DFT results

DFT (r2SCAN) run on a-InGaZnO (In:Ga:Zn = 1:3:2), O atom (of a hydroxyl; neighbours Zn at 2.01 Å (which has 4 O), In at 2.21 Å (5 O), Zn at 2.23 Å (4 O); H at 0.971 Å; 0.97 Å from the defect) at interstitial H (charge +1; as a hydroxyl; nearest metals Zn at 2.4 Å, In at 2.5 Å, Zn at 2.6 Å, Ga at 2.8 Å and Zn at 3.5 Å) (remark: not checked against measurements; a learned potential made the glass; without the cell's charged background, about 0.2 eV higher per unit of positive charge; with the core hole its sign may differ) finished: initial-state contribution to the O 1s binding energy shift from the average over O atoms in the defect-free film = 0.99 eV, O 1s binding energy shift without final-state effects, relative to the same atom in the absence of the defect = 1.97 eV
DFT (r2SCAN) run on a-InGaZnO (In:Ga:Zn = 2:1:2), O atom (bonded to 1 In, 1 Ga and 1 Zn; 2.86 Å from the defect) at interstitial H (charge -1; as H on metal; nearest metals Zn at 1.6 Å, In at 1.9 Å, Ga at 3.4 Å, Zn at 3.5 Å and Zn at 3.5 Å) (remark: not checked against measurements; a learned potential made the glass; usually not the lowest form at this charge; without the cell's charged background, about 0.2 eV higher per unit of positive charge; with the core hole its sign may differ) finished: initial-state contribution to the O 1s binding energy shift from the average over O atoms in the defect-free film = -0.19 eV, O 1s binding energy shift without final-state effects, relative to the same atom in the absence of the defect = 0.07 eV
DFT (r2SCAN) run on a-InGaZnO (In:Ga:Zn = 10:1:1), O atom (bonded to 3 In and 1 Zn; 3.05 Å from the defect) at an O vacancy (charge +2; the missing O was bonded to 2 In and 1 Ga; nearest metals Ga at 2.1 Å, In at 2.4 Å, In at 2.4 Å, Zn at 2.9 Å and In at 3.5 Å) (remark: not checked against measurements; a learned potential made the glass; without the cell's charged background, about 0.2 eV higher per unit of positive charge; with the core hole its sign may differ) finished: initial-state contribution to the O 1s binding energy shift from the average over O atoms in the defect-free film = -0.45 eV, O 1s binding energy shift without final-state effects, relative to the same atom in the absence of the defect = -0.19 eV
DFT (r2SCAN) run on a-Ga-Zn-O (cation ratio Ga:Zn = 1:1), O atom (bonded to 2 Ga and 1 Zn; 2.42 Å from the defect) at interstitial H (charge -1; as a hydroxyl; nearest metals Zn at 2.5 Å, Zn at 2.6 Å, Zn at 3.0 Å, Ga at 3.0 Å and Zn at 3.2 Å) (remark: not checked against measurements; a learned potential made the glass; metals trap two of the electrons; without the cell's charged background, about 0.2 eV higher per unit of positive charge; with the core hole its sign may differ) finished: initial-state contribution to the O 1s binding energy shift from the average over O atoms in the defect-free film = 0.02 eV, O 1s binding energy shift without final-state effects, relative to the same atom in the absence of the defect = 0.09 eV
DFT (r2SCAN) run on a-In-Ga-O (cation ratio In:Ga = 2:1), O atom (bonded to 3 In and 1 Ga; 2.43 Å from the defect) at an O vacancy holding one H (charge -1; as H on metal; the missing O was bonded to 2 In and 1 Ga; nearest metals Ga at 1.9 Å, In at 2.2 Å, In at 2.3 Å, In at 3.0 Å and In at 3.6 Å) (remark: not checked against measurements; a learned potential made the glass; it may ionize in a larger cell; metals trap two of the electrons, and in HSE06 such forms are almost never as stable as charge +1; includes a lasting rearrangement of the glass; without the cell's charged background, about 0.2 eV higher per unit of positive charge; with the core hole its sign may differ) finished: initial-state contribution to the O 1s binding energy shift from the average over O atoms in the defect-free film = 0.23 eV, O 1s binding energy shift without final-state effects, relative to the same atom in the absence of the defect = 0.23 eV
DFT (r2SCAN) run on amorphous In-Ga-Zn oxide (In:Ga:Zn = 5:1:3), O atom (bonded to 3 In and 1 Zn; 3.17 Å from the defect) at interstitial H (charge -1; as a hydroxyl; nearest metals Zn at 2.6 Å, In at 2.6 Å, Ga at 2.6 Å, Zn at 2.6 Å and Ga at 2.7 Å) (remark: not checked against measurements; a learned potential made the glass; it may ionize in a larger cell; metals trap two of the electrons, and in HSE06 such forms are almost never as stable as charge +1; includes a lasting rearrangement of the glass; without the cell's charged background, about 0.2 eV higher per unit of positive charge; with the core hole its sign may differ) finished: initial-state contribution to the O 1s binding energy shift from the average over O atoms in the defect-free film = 0.28 eV, O 1s binding energy shift without final-state effects, relative to the same atom in the absence of the defect = 0.10 eV
DFT (r2SCAN) run on a-In-Ga-O (cation ratio In:Ga = 1:1), O atom (bonded to 2 In and 2 Ga; 3.98 Å from the defect) at interstitial H (charge -1; as a hydroxyl; nearest metals Ga at 2.3 Å, In at 2.6 Å, In at 2.7 Å, Ga at 2.7 Å and Ga at 2.7 Å) (remark: not checked against measurements; a learned potential made the glass; metals trap two of the electrons, and in HSE06 such forms are almost never as stable as charge +1; includes a lasting rearrangement of the glass; without the cell's charged background, about 0.2 eV higher per unit of positive charge; with the core hole its sign may differ) finished: initial-state contribution to the O 1s binding energy shift from the average over O atoms in the defect-free film = 0.27 eV, O 1s binding energy shift without final-state effects, relative to the same atom in the absence of the defect = 0.02 eV
DFT (r2SCAN) run on a-InGaZnO (In:Ga:Zn = 1:3:6), O atom (bonded to 1 Ga and 2 Zn; 3.67 Å from the defect) at an O vacancy holding one H (charge -1; as H on metal; the missing O was bonded to 2 Ga and 2 Zn; nearest metals Zn at 1.8 Å, Zn at 2.2 Å, Ga at 2.7 Å, Ga at 3.1 Å and Ga at 3.4 Å) (remark: not checked against measurements; a learned potential made the glass; it may ionize in a larger cell; metals trap two of the electrons, and in HSE06 such forms are almost never as stable as charge +1; without the cell's charged background, about 0.2 eV higher per unit of positive charge; with the core hole its sign may differ) finished: initial-state contribution to the O 1s binding energy shift from the average over O atoms in the defect-free film = -0.63 eV, O 1s binding energy shift without final-state effects, relative to the same atom in the absence of the defect = -0.10 eV
DFT (r2SCAN) run on a-Ga-Zn-O (cation ratio Ga:Zn = 2:1), O atom (neighbours Ga at 1.86 Å (which has 4 O), Ga at 1.92 Å (5 O), Zn at 1.97 Å (5 O), Zn at 2.16 Å (3 O); 3.04 Å from the defect) at an O vacancy with one H 2.0 Å away (charge -1; as H on metal; the missing O was bonded to 2 Ga and 2 Zn; the metals nearest to the vacant site are Ga at 1.5 Å, Zn at 1.6 Å, Ga at 2.0 Å, Zn at 2.7 Å and Zn at 2.8 Å) (remark: not checked against measurements; a learned potential made the glass; metals trap two of the electrons; without the cell's charged background, about 0.2 eV higher per unit of positive charge; with the core hole its sign may differ) finished: initial-state contribution to the O 1s binding energy shift from the average over O atoms in the defect-free film = -0.02 eV, O 1s binding energy shift without final-state effects, relative to the same atom in the absence of the defect = 0.36 eV
DFT (r2SCAN) run on a-InGaZnO (In:Ga:Zn = 1:1:2), O atom (bonded to 1 In, 1 Ga and 1 Zn; 2.61 Å from the defect) at an O vacancy (charge +2; the missing O was bonded to 2 In and 2 Zn; nearest metals Zn at 1.8 Å, In at 2.3 Å, In at 2.3 Å, Zn at 2.8 Å and Ga at 3.3 Å) (remark: not checked against measurements; a learned potential made the glass; without the cell's charged background, about 0.2 eV higher per unit of positive charge; with the core hole its sign may differ) finished: initial-state contribution to the O 1s binding energy shift from the average over O atoms in the defect-free film = 0.50 eV, O 1s binding energy shift without final-state effects, relative to the same atom in the absence of the defect = 0.14 eV
DFT (r2SCAN) run on a-InGaZnO (In:Ga:Zn = 2:3:1), O atom (bonded to 3 In and 1 Ga; to 2 In and 1 Ga without the defect; 3.55 Å from the defect) at interstitial H (charge -1; as a hydroxyl; nearest metals Ga at 2.3 Å, In at 2.8 Å, In at 2.8 Å, In at 2.9 Å and Ga at 2.9 Å) (remark: not checked against measurements; a learned potential made the glass; metals trap two of the electrons, and in HSE06 such forms are almost never as stable as charge +1; includes a lasting rearrangement of the glass; without the cell's charged background, about 0.2 eV higher per unit of positive charge; with the core hole its sign may differ) finished: initial-state contribution to the O 1s binding energy shift from the average over O atoms in the defect-free film = 0.23 eV, O 1s binding energy shift without final-state effects, relative to the same atom in the absence of the defect = 0.41 eV
DFT (r2SCAN) run on amorphous In-Zn oxide (In:Zn = 1:3), O atom (bonded to 2 In and 1 Zn; 2.69 Å from the defect) at an O vacancy (charge 0; the missing O was bonded to 3 In and 1 Zn; nearest metals In at 1.8 Å, In at 2.0 Å, Zn at 2.5 Å, In at 2.7 Å and In at 3.5 Å) (remark: not checked against measurements; a learned potential made the glass; it may ionize in a larger cell; with the core hole its sign may differ) finished: initial-state contribution to the O 1s binding energy shift from the average over O atoms in the defect-free film = -0.32 eV, O 1s binding energy shift without final-state effects, relative to the same atom in the absence of the defect = 0.14 eV
DFT (r2SCAN) run on a-Ga-Zn-O (cation ratio Ga:Zn = 1:5), O atom (bonded to 1 Ga and 2 Zn; to 2 Ga and 2 Zn without the defect; 3.96 Å from the defect) at interstitial H (charge +1; as a hydroxyl; nearest metals Zn at 2.4 Å, Ga at 2.5 Å, Zn at 2.6 Å, Zn at 2.6 Å and Zn at 2.8 Å) (remark: not checked against measurements; a learned potential made the glass; includes a lasting rearrangement of the glass; without the cell's charged background, about 0.2 eV higher per unit of positive charge; with the core hole its sign may differ) finished: initial-state contribution to the O 1s binding energy shift from the average over O atoms in the defect-free film = 0.07 eV, O 1s binding energy shift without final-state effects, relative to the same atom in the absence of the defect = -0.21 eV
DFT (r2SCAN) run on a-In-Zn-O (cation ratio In:Zn = 1:2), O atom (bonded to 1 In and 3 Zn; 2.93 Å from the defect) at interstitial H (charge -1; as H on metal; nearest metals Zn at 1.8 Å, In at 1.9 Å, In at 2.3 Å, Zn at 2.8 Å and Zn at 3.2 Å) (remark: not checked against measurements; a learned potential made the glass; usually not the lowest form at this charge; includes a lasting rearrangement of the glass; without the cell's charged background, about 0.2 eV higher per unit of positive charge; with the core hole its sign may differ) finished: initial-state contribution to the O 1s binding energy shift from the average over O atoms in the defect-free film = 0.07 eV, O 1s binding energy shift without final-state effects, relative to the same atom in the absence of the defect = 0.24 eV
DFT (r2SCAN) run on a-In-Zn-O (cation ratio In:Zn = 1:5), O atom (bonded to 1 In and 3 Zn; 3.41 Å from the defect) at interstitial H (charge -1; as a hydroxyl; nearest metals Zn at 2.4 Å, Zn at 2.5 Å, Zn at 2.7 Å, Zn at 2.8 Å and Zn at 2.8 Å) (remark: not checked against measurements; a learned potential made the glass; it may ionize in a larger cell; metals trap two of the electrons, and in HSE06 such forms are almost never as stable as charge +1; without the cell's charged background, about 0.2 eV higher per unit of positive charge; with the core hole its sign may differ) finished: initial-state contribution to the O 1s binding energy shift from the average over O atoms in the defect-free film = -0.17 eV, O 1s binding energy shift without final-state effects, relative to the same atom in the absence of the defect = -0.15 eV
DFT (r2SCAN) run on a-In-Ga-O (cation ratio In:Ga = 1:5), O atom (bonded to 2 In and 1 Ga; 2.56 Å from the defect) at interstitial H (charge +1; as a hydroxyl; nearest metals Ga at 2.3 Å, In at 2.6 Å, Ga at 2.7 Å, In at 2.9 Å and In at 2.9 Å) (remark: not checked against measurements; a learned potential made the glass; without the cell's charged background, about 0.2 eV higher per unit of positive charge; with the core hole its sign may differ) finished: initial-state contribution to the O 1s binding energy shift from the average over O atoms in the defect-free film = 0.15 eV, O 1s binding energy shift without final-state effects, relative to the same atom in the absence of the defect = 0.24 eV
DFT (r2SCAN) run on amorphous In2O3, O atom (bonded to 4 In; 2.98 Å from the defect) at an O vacancy holding two H (charge 0; as two H on metals; the missing O was bonded to 3 In; nearest metals In at 2.2 Å, In at 2.3 Å, In at 2.4 Å, In at 3.2 Å and In at 3.2 Å) (remark: not checked against measurements; a learned potential made the glass; with the core hole its sign may differ) finished: initial-state contribution to the O 1s binding energy shift from the average over O atoms in the defect-free film = 0.04 eV, O 1s binding energy shift without final-state effects, relative to the same atom in the absence of the defect = 0.03 eV
DFT (r2SCAN) run on a-InGaZnO (In:Ga:Zn = 3:2:1), O atom (bonded to 1 In and 1 Ga; to 2 In and 1 Ga without the defect; 2.73 Å from the defect) at an O vacancy holding one H (charge +1; as H on metal; the missing O was bonded to 2 In and 2 Ga; nearest metals Ga at 1.8 Å, Ga at 2.1 Å, In at 2.5 Å, In at 2.6 Å and In at 3.6 Å) (remark: not checked against measurements; a learned potential made the glass; without the cell's charged background, about 0.2 eV higher per unit of positive charge; with the core hole its sign may differ) finished: initial-state contribution to the O 1s binding energy shift from the average over O atoms in the defect-free film = -0.20 eV, O 1s binding energy shift without final-state effects, relative to the same atom in the absence of the defect = -0.24 eV
DFT (r2SCAN) run on a-InGaZnO (In:Ga:Zn = 1:4:1), O atom (neighbours Ga at 1.82 Å (which has 4 O), Ga at 1.85 Å (4 O)), no defects, quench #6 (remark: not checked against measurements; a learned potential made the glass) finished: initial-state contribution to the O 1s binding energy shift from the average over O atoms in the defect-free film = -0.12 eV
DFT (r2SCAN) run on a-In-Zn-O (cation ratio In:Zn = 5:1), O atom (bonded to 4 In; 3.15 Å from the defect) at interstitial H (charge +1; as a hydroxyl; nearest metals In at 2.6 Å, In at 2.8 Å, In at 2.9 Å, In at 2.9 Å and In at 3.1 Å) (remark: not checked against measurements; a learned potential made the glass; without the cell's charged background, about 0.2 eV higher per unit of positive charge; with the core hole its sign may differ) finished: initial-state contribution to the O 1s binding energy shift from the average over O atoms in the defect-free film = 0.19 eV, O 1s binding energy shift without final-state effects, relative to the same atom in the absence of the defect = 0.11 eV
DFT (r2SCAN) run on a-InGaZnO (In:Ga:Zn = 2:1:3), O atom (bonded to 1 In, 1 Ga and 3 Zn; 3.12 Å from the defect) at interstitial H (charge +1; as a hydroxyl; nearest metals Zn at 2.5 Å, Zn at 2.5 Å, Zn at 2.6 Å, In at 2.7 Å and In at 3.2 Å) (remark: not checked against measurements; a learned potential made the glass; includes a lasting rearrangement of the glass; without the cell's charged background, about 0.2 eV higher per unit of positive charge; with the core hole its sign may differ) finished: initial-state contribution to the O 1s binding energy shift from the average over O atoms in the defect-free film = 0.63 eV, O 1s binding energy shift without final-state effects, relative to the same atom in the absence of the defect = 0.14 eV
DFT (r2SCAN) run on amorphous In-Ga oxide (In:Ga = 3:1), O atom (bonded to 3 In; to 4 In without the defect; 2.40 Å from the defect) at an O vacancy holding one H (charge -1; as H on metal; the missing O was bonded to 4 In; nearest metals In at 1.7 Å, In at 2.3 Å, In at 2.4 Å, In at 2.7 Å and In at 3.2 Å) (remark: not checked against measurements; a learned potential made the glass; it may ionize in a larger cell; metals trap two of the electrons, and in HSE06 such forms are almost never as stable as charge +1; without the cell's charged background, about 0.2 eV higher per unit of positive charge; with the core hole its sign may differ) finished: initial-state contribution to the O 1s binding energy shift from the average over O atoms in the defect-free film = -0.60 eV, O 1s binding energy shift without final-state effects, relative to the same atom in the absence of the defect = -0.14 eV
DFT (r2SCAN) run on amorphous In-Ga-Zn oxide (In:Ga:Zn = 1:2:1), O atom (bonded to 1 Ga and 3 Zn; 3.39 Å from the defect) at an O vacancy (charge +2; the missing O was bonded to 2 Ga and 2 Zn; nearest metals Ga at 2.1 Å, Zn at 2.2 Å, Zn at 2.5 Å, Ga at 2.6 Å and Ga at 3.4 Å) (remark: not checked against measurements; a learned potential made the glass; without the cell's charged background, about 0.2 eV higher per unit of positive charge; with the core hole its sign may differ) finished: initial-state contribution to the O 1s binding energy shift from the average over O atoms in the defect-free film = 1.07 eV, O 1s binding energy shift without final-state effects, relative to the same atom in the absence of the defect = 0.04 eV
DFT (r2SCAN) run on amorphous InGaZnO4, O atom (bonded to 1 In, 1 Ga and 2 Zn; 2.81 Å from the defect) at an O vacancy with one H 2.7 Å away (charge -1; as H on metal; the missing O was bonded to 1 In and 3 Zn; the metals nearest to the vacant site are In at 1.4 Å, Zn at 2.2 Å, Zn at 2.4 Å, Zn at 3.0 Å and In at 3.2 Å) (remark: not checked against measurements; a learned potential made the glass; metals trap two of the electrons, and in HSE06 such forms are almost never as stable as charge +1; includes a lasting rearrangement of the glass; without the cell's charged background, about 0.2 eV higher per unit of positive charge; with the core hole its sign may differ) finished: initial-state contribution to the O 1s binding energy shift from the average over O atoms in the defect-free film = 0.18 eV, O 1s binding energy shift without final-state effects, relative to the same atom in the absence of the defect = 0.15 eV